formula & symmetry & system & method & remark & bulk modulus K [GPa] \\
\hline
trigonal KLi₂IrH₆ & P-3m1, no. 164 & - & SevenNet-0 (machine-learned potential) & - & 19 \\
orthorhombic Ti₃Pt & Cmcm, no. 63 & cell parameters taken from Hf₃Pt & PET-OMat-S (machine-learned potential) & - & 51 \\
orthorhombic CrFCl₂ & Immm, no. 71 & - & vdW-DF-C09 & - & 48 \\
Ni2Ag3 & I4/mmm & - & PBEsol & - & 144 \\
trigonal Ti₅Cu₇ & P-3m1, no. 164 & - & EAM (force field) & - & 116 \\
hexagonal BaAg₂Si & P6₃/mmc, no. 194 & - & PET-MAD-S 1.6 (machine-learned potential) & - & 46 \\
monoclinic Fe₂CoPt₈ & C2/m, no. 12 & - & EAM (force field) & - & 263 \\
MgHg2SSe2 & Cmc21 & - & PET-MAD-S 1.6 (machine-learned potential) & - & 49 \\
tetragonal SnPtS₄ & P-4m2, no. 115 & - & PET-OMat-S (machine-learned potential) & - & 44 \\
trigonal In₅GaP₃Sb₃ & P3m1, no. 156 & - & r2SCAN & - & 55 \\
W2NbS5Te & P3m1 & - & rVV10 & - & 56 \\
orthorhombic PtCoAl & Pnma, no. 62 & - & PBEsol & - & 193 \\
Ti2MnF9 & P-3m1 & - & PBEsol & - & 90 \\
hexagonal V₂MoZrN₄ & P-6m2, no. 187 & - & r2SCAN & - & 307 \\
triclinic MnPd₄Ni & P-1, no. 2 & - & MACE-MPA-0 (machine-learned potential) & - & 148 \\
cubic CaTlO₃ & Pm-3m, no. 221 & - & optB88-vdW & - & 93 \\
trigonal HfTa₂SiC₄ & P3m1, no. 156 & - & PET-MAD-S 1.6 (machine-learned potential) & - & 194 \\
Cd5Hg2STe6 & Cm & - & PET-OMat-S+D3(BJ) (machine-learned potential) & - & 41 \\
MgGa2Te4 & Ama2 & - & r2SCAN & - & 29 \\
trigonal Ni₇PtSn₈ & P-3m1, no. 164 & - & PBEsol & - & 131 \\
rhombohedral In₃Ga₄Sb₄As₃ & R3m, no. 160 & - & SevenNet-l3i5 (machine-learned potential) & - & 39 \\
trigonal Ba₆NiAu & P-31c, no. 163 & - & HSE06 & - & 13 \\
trigonal NiCu₁₀Al₃ & P3m1, no. 156 & - & EAM (force field) & - & 83 \\
tetragonal Ti₂RuSi₂ & P4/mbm, no. 127 & - & PET-OMAD-S (machine-learned potential) & - & 167 \\
Ti3Nb3Ir2 & Pmm2 & - & r2SCAN & - & 208 \\
orthorhombic Sc₄SbTe₃ & Pmm2, no. 25 & - & MACE-MPA-0 (machine-learned potential) & - & 64 \\
Pb3GeO & Pm-3m & - & PBEsol & - & 63 \\
tetragonal Ta₄Co₅ & I4/mmm, no. 139 & - & PET-OMat-S (machine-learned potential) & - & 219 \\
hexagonal Ca₂In & P-62m, no. 189 & cell parameters taken from Sr₂In & r2SCAN & - & 12 \\
rhombohedral LaHAt₂ & R3m, no. 160 & cell parameters taken from LaFAt₂ & vdW-DF2 & - & 15 \\
trigonal H₂Mn₂O₃ & P-3m1, no. 164 & - & rev-vdW-DF2 & not the ground state & 55 \\
tetragonal TaV₂W₂Si₁₀ & I4/mmm, no. 139 & - & MACE-MPA-0 (machine-learned potential) & - & 236 \\